Crystal, Case, Method, Remark, Result
C-type scandium sesquioxide, "scandium-site magnesium (Mg(Sc)), on the 24d site with 6 O neighbours at a mean 2.12 Å", DD-RSH-CAM, -, "distance from the Mg atom to its nearest neighbour, O (charge +3) 1.92 Å; displacement of the Mg atom from the lattice site (charge +3) 0.49 Å; distance from the Mg atom to its nearest neighbour, O (charge +1) 2.04 Å; displacement of the Mg atom from the lattice site (charge +1) 0.21 Å; distance from the Mg atom to its nearest neighbour, O (charge -1) 2.08 Å; displacement of the Mg atom from the lattice site (charge -1) 0.03 Å"
reaction of adsorbed cyclo[CCH(O)CHCHCHCH] with adsorbed O to adsorbed cyclo[CCCH(O)CHCHCH] and OH on Ru(101̄1), -, optB88-vdW//rev-vdW-DF2, the same calculation in rev-vdW-DF2 missed its lab check, activation barrier from the separately adsorbed reactants 1.59 eV
"SiH(NMe2)3 adsorbed on bare Si(100), with buckled dimers (p(2×2))", "coverage 0.85 per nm², reacted: split into SiC4H13N2 (on Si) and C2H6N (on Si), 1 Si-N bond opened", HSE06-D3//r2SCAN+rVV10, the same calculation in r2SCAN+rVV10 missed its lab check; other products may be lower, reactive adsorption energy from the gas (negative if exothermic) -3.43 eV
the hcp Ru(0001) / CrB-type ZrAl(001) junction, "listed from the bottom up, matched at 8:3 surface cells, strained by up to 2.8%, each crystal's close-packed rows turned from the last one's by 9°", r2SCAN, an idealized interface, interlayer spacing (between the lower Ru and the upper ZrAl) 2.16 Å; shortest Ru-Al distance (between the lower Ru and the upper ZrAl) 2.51 Å; shortest Ru-Zr distance (between the lower Ru and the upper ZrAl) 2.49 Å
one Y adatom on free-standing monolayer 1T-PtSe₂ with one Pt vacancy, at the transition state for passing through, r2SCAN+rVV10, -, height above the sheet's mid-plane -0.53 Å; Bader charge of Y 1.85 e; Hirshfeld moment of Y 0.04 μB; net spin moment 1 μB; shortest Y-Pt distance 2.65 Å; shortest Y-Se distance 2.76 Å
amorphous In-Ga-Zn oxide (In:Ga:Zn = 1:2:1), "In atom (bonded to 6 O; 3.59 Å from the defect) at interstitial H (charge -1; as H on metal; nearest metals Zn at 1.7 Å, Ga at 1.9 Å, Zn at 2.6 Å, Ga at 2.9 Å and In at 3.0 Å)", r2SCAN, "not checked against measurements; a learned potential made the glass; usually not the lowest form at this charge; includes a lasting rearrangement of the glass; without the cell's charged background, about 0.2 eV higher per unit of positive charge; with the core hole its sign may differ", initial-state In 1s binding-energy shift (relative to its element's mean in the defect-free film) -1.17 eV; initial-state In 1s binding-energy shift (relative to the same atom without the defect) -0.65 eV
migration of Pd atoms along the symmetric Σ7 [1̄11] tilt grain boundary on the (321) plane in fcc Au, -, r2SCAN, this method missed its lab check; may depend on the cell's width, migration barrier of the pair of substitutional Pd and a vacancy on Au sites (along [1-45]) 0.67 eV; migration barrier of the Pd interstitial or interstitialcy (along [-111]) 0.59 eV
diamond (carbon), "substitutional technetium impurity (Tc(C)), in its lowest form at each charge", HSE06, -, transition level above the valence band top at a hydrostatic volume change of -1.5% (0/-1) 2.983 eV; transition level above the valence band top at a hydrostatic volume change of +1.5% (0/-1) 2.970 eV; transition level above the valence band top at -2% biaxial strain in the (001) plane in the most favourable orientation (0/-1) 2.977 eV; transition level above the valence band top at +2% biaxial strain in the (001) plane in the most favourable orientation (0/-1) 2.783 eV; transition level above the valence band top at -1% strain under uniaxial stress along [110] in the most favourable orientation (0/-1) 2.961 eV; transition level above the valence band top at +1% strain under uniaxial stress along [110] in the most favourable orientation (0/-1) 2.925 eV